First-principles data

MgPb4SSeTe3 (space group Cm, No. 8) | TM (remark: doubtful: it includes the strain energy of another functional's geometry) | mixing energy relative to MgPb4S4Se and MgPb4Te4Se in the C2/m structure: 19.51 meV/atom